Within HSE06+BSE, V2HfSrO8 [No. 12] is found to have an EB of the lowest-lying direct exciton of 1.365 eV, a first bright exciton energy EX of 3.449 eV and an index of refraction n at a wavelength of 589 nm accounting for electron-hole attraction of 2.034.
MgOF [No. 12] was studied in HSE06+BSE, where its EB of the lowest-lying direct exciton equals 3.197 eV, its first bright exciton energy EX equals 5.124 eV and its index of refraction n at a wavelength of 589 nm accounting for electron-hole attraction equals 1.619.
CaBi2HfO6 [R3] was studied in HSE06+BSE, where its EB of the lowest-lying direct exciton equals 0.477 eV, its first bright exciton energy EX equals 4.024 eV and its index of refraction n at a wavelength of 589 nm accounting for electron-hole attraction equals 2.359.
LaSi2TaO8 [I-4] was studied in HSE06+BSE (remark: doubtful), where its EB of the lowest-lying direct exciton equals 0.693 eV, its first bright exciton energy EX equals 4.077 eV and its index of refraction n at a wavelength of 589 nm accounting for electron-hole attraction equals 2.162.
Within HSE06+BSE, AlSCl [P3m1] is found to have an EB of the lowest-lying direct exciton of 0.758 eV, a first bright exciton energy EX of 4.569 eV and an index of refraction n at a wavelength of 589 nm accounting for electron-hole attraction of 2.036.
Within HSE06+BSE, SrO4Br2 [No. 68] (lattice parameters set to SrO4Cl2 values) is found to have an EB of the lowest-lying direct exciton of 1.843 eV.
SnCaP2O8 [No. 12] was studied in HSE06+BSE, where its EB of the lowest-lying direct exciton equals 1.092 eV and its index of refraction n at a wavelength of 589 nm accounting for electron-hole attraction equals 1.694.
KBe2BO3F2 [R32] (-2.25% biaxial strain in the (10-10) plane, other dimensions held) was studied in HSE06+BSE, where its EB of the lowest-lying direct exciton equals 1.311 eV, its first bright exciton energy EX equals 7.221 eV and its index of refraction n at a wavelength of 589 nm accounting for electron-hole attraction equals 1.561. Experiment gives unstrained KBe2BO3F2 (R32) a refractive index of 1.401 (single crystal, at 589.3 nm, along c).